[LDA] BiIn (No. 187), (11-20) slab, 15.4 Å film: density of states within about 0.2 eV of the Fermi energy = 0.448 states/eV per atom
[HSE06] Al5GaAs3Sb3 (No. 25): calculated largest eigenvalue gap in the neighborhood of the Fermi level = 1.351 eV, calculated ε(lowest unoccupied) − ε(highest occupied) = 1.351 eV
[r2SCAN] Zr3C2Sn (P63/mmc), neutral C vacancy, 36-atom cell: density of states within about 0.4 eV of the Fermi energy = 0.349 states/eV per atom
[r2SCAN] InSc3Li4Te8 (No. 12) (remark: doubtful: the gap is so narrow that the bands may be inverted): hole effective mass (harmonic mean over directions) = 0.333 m_0
[HSE12s] Sc6As4TeS (C2/m): density of states within about 0.4 eV of the Fermi energy = 0.273 states/eV per atom
[HSE06] Sc2As (No. 129), (001) slab, 14.8 Å film: density of states within about 0.2 eV of the Fermi energy = 0.737 states/eV per atom
[GLLB-SC] ScF3 (No. 221) (remark: doubtful): hole effective mass (harmonic mean over directions) = 3.821 m_0
[HSE06] PtPdTa8 (No. 2): calculated E_gap = 0.0 eV
[PBEsol] AuAsTe (C2/m), (100) surface, 17.7 Å film (remark: doubtful): density of states within about 0.2 eV of the Fermi energy = 0.364 states/eV per atom
[GW (G0W0@r2SCAN)] wolframite TaInO4: calculated largest eigenvalue gap in the neighborhood of the Fermi level = 5.484 eV, calculated ε(lowest unoccupied) − ε(highest occupied) = 5.484 eV
[MACE-MPA-0 (machine-learned potential)] NiCu5Al6 (Cmmm): average volume per atom = 13 Å³ per atom
[LDA] Y4As3Te (P63/mmc), neutral As vacancy (site 2 of 2), 48-atom cell: density of states within about 0.4 eV of the Fermi energy = 0.308 states/eV per atom